Simulation summary

Au$_6$Cd [No. 148], in the unit cell of Au$_6$Ga; HSE06 hybrid DFT; density of states within about 0.2 eV of the Fermi level 0.247 states/eV per atom
tetragonal SmPt2Zn2 [No. 123]; HSE06 hybrid DFT; density of states within about 0.2 eV of the Fermi level 0.754 states/eV per atom; spin polarisation near the Fermi level 55.27 %; largest spin moment on one atom 5.196 μB
Rh$_4$AuMg$_3$ [No. 123]; r2SCAN meta-GGA; density of states within about 0.2 eV of the Fermi level 0.980 states/eV per atom
AgCu [No. 166], +0.75% axial strain in the [0001] direction; DFT-LDA; density of states within about 0.2 eV of the Fermi level 0.290 states/eV per atom; mean Fermi velocity 12.13 10⁵ m/s
HfRu$_2$Cu [No. 123]; rMGGAC (remark: doubtful: the run may have ended in a false, metastable or unconverged electronic or spin state); density of states within about 0.2 eV of the Fermi level 1.010 states/eV per atom; mean Fermi velocity 3.712 10⁵ m/s
ScMnPt$_2$ [No. 123]; DFT (PBEsol); density of states within about 0.2 eV of the Fermi level 0.423 states/eV per atom; mean Fermi velocity 4.155 10⁵ m/s; spin polarisation near the Fermi level -86.19 %; largest spin moment on one atom 3.553 μB; orbital moment of the most magnetic element 0.038 μB
TiNb$_3$W$_3$Al [No. 146]; DFT-LDA; density of states within about 0.2 eV of the Fermi level 0.663 states/eV per atom
CrRuFe$_2$P$_4$ [No. 6]; TM; density of states within about 0.2 eV of the Fermi level 0.356 states/eV per atom; spin polarisation near the Fermi level -61.56 %; largest spin moment on one atom 1.136 μB
Hf$_5$Pt$_4$Au [No. 123]; DFT (PBEsol); density of states within about 0.2 eV of the Fermi level 0.857 states/eV per atom; shear modulus (Hill average) 27.22 GPa; Young's modulus (Hill average) 77.86 GPa; elastic constant C11 204.2 GPa; elastic constant C12 185.3 GPa; elastic constant C13 175.4 GPa
CoPd2PtTe6 [R-3]; SOGGA; density of states within about 0.2 eV of the Fermi level 0.471 states/eV per atom
copper cadmium tin selenide [No. 25], +4.5% shear deformation between [001] and [010]; DFT-LDA; density of states within about 0.2 eV of the Fermi level 0.105 states/eV per atom; energy relative to the unstrained cell 3.790 meV/atom; shear stress 1.121 GPa
Nb$_3$CrN$_3$ [No. 71]; r2SCAN+rVV10; density of states within about 0.2 eV of the Fermi level 0.431 states/eV per atom; spin polarisation near the Fermi level 20.13 %; largest spin moment on one atom 1.978 μB
LaIrCoO6 [P312], at 8 GPa; DFT (PBEsol) (remark: doubtful); density of states within about 0.2 eV of the Fermi level 0.504 states/eV per atom
Y$_5$OSe$_4$ [No. 87]; r2SCAN+D3(BJ)-ATM; density of states within about 0.2 eV of the Fermi level 0.512 states/eV per atom
Ti$_2$Co$_3$NiSiGe$_3$ [No. 1], -1% axial strain in the [100] direction; r2SCAN meta-GGA; density of states within about 0.2 eV of the Fermi level 0.686 states/eV per atom; energy relative to the unstrained cell 0.884 meV/atom; uniaxial stress, positive in tension -2.368 GPa
RuPt [Pm-3m]; MS2; density of states within about 0.2 eV of the Fermi level 1.325 states/eV per atom; mean Fermi velocity 4.259 10⁵ m/s
HfSnS$_3$Se [No. 8], -0.8% axial strain in the [010] direction; rev-vdW-DF2; density of states within about 0.2 eV of the Fermi level 0.164 states/eV per atom; energy relative to the unstrained cell 0.348 meV/atom; uniaxial stress, positive in tension -0.718 GPa
Ge$_6$Si$_3$C [No. 160], -1.2% (0001) biaxial strain; GFN1-xTB (tight binding); density of states within about 0.2 eV of the Fermi level 0.108 states/eV per atom
Zr4Ni [Fmmm], on the lattice of Nb4Ni; SOGGA; density of states within about 0.2 eV of the Fermi level 1.108 states/eV per atom
Hf$_4$PtPd [No. 123], +1.5% (001) biaxial strain; HSE06 hybrid DFT; density of states within about 0.2 eV of the Fermi level 0.430 states/eV per atom
TaRh [P4/mmm]; optB88-vdW; density of states within about 0.2 eV of the Fermi level 0.727 states/eV per atom; mean Fermi velocity 6.514 10⁵ m/s
Nb$_3$Co$_4$Al [No. 123]; MS0; density of states within about 0.2 eV of the Fermi level 0.377 states/eV per atom
Ru$_4$CuNi [No. 156]; r2SCAN meta-GGA; density of states within about 0.2 eV of the Fermi level 0.931 states/eV per atom
CoNi$_2$Se$_4$ [No. 12], -0.5% (010) biaxial strain; DFT (PBEsol); density of states within about 0.2 eV of the Fermi level 0.634 states/eV per atom; energy relative to the unstrained cell 0.451 meV/atom; mean in-plane stress, positive in tension -0.864 GPa
ZrV$_2$C [No. 63], under biaxial strain of +2.4% in the (010) plane, other dimensions fixed; r2SCAN meta-GGA; density of states within about 0.2 eV of the Fermi level 0.724 states/eV per atom; energy relative to the unstrained cell 22.14 meV/atom; mean in-plane stress, positive in tension 10.97 GPa
Co$_4$Cu$_3$ [No. 139], -2% axial strain in the [100] direction; DFT (PBEsol); density of states within about 0.2 eV of the Fermi level 0.984 states/eV per atom; spin polarisation near the Fermi level -63.83 %; largest spin moment on one atom 1.530 μB; energy relative to the unstrained cell 2.821 meV/atom; uniaxial stress, positive in tension -3.930 GPa
Co$_2$Ni$_3$ [No. 139]; MN15-L; density of states within about 0.2 eV of the Fermi level 0.815 states/eV per atom; spin polarisation near the Fermi level -70.42 %; largest spin moment on one atom 2.050 μB
SrIrIn$_2$ [No. 63]; DFT (PBEsol); density of states within about 0.2 eV of the Fermi level 0.478 states/eV per atom
NbCo$_3$Si$_2$ [No. 123], in the unit cell of NbCo$_3$Ge$_2$; DFT (PBEsol); density of states within about 0.2 eV of the Fermi level 0.690 states/eV per atom; spin polarisation near the Fermi level 0.99 %; largest spin moment on one atom 0.402 μB; magnetocrystalline anisotropy (positive for an easy axis) -0.005 meV/atom; magnetocrystalline anisotropy per volume (positive for an easy axis) -0.067 MJ/m³; orbital moment of the most magnetic element 0.012 μB
TiV$_2$TaSi$_4$ [No. 25]; r2SCAN meta-GGA (remark: doubtful); density of states within about 0.2 eV of the Fermi level 0.514 states/eV per atom
InBSb$_2$ [No. 156]; DFT (PBEsol); density of states within about 0.2 eV of the Fermi level 0.301 states/eV per atom
Zr3AlN [Cmcm], +3% uniaxial strain along [010]; DFT-LDA; density of states within about 0.2 eV of the Fermi level 0.670 states/eV per atom; energy relative to the unstrained cell 7.266 meV/atom; uniaxial stress, positive in tension 4.242 GPa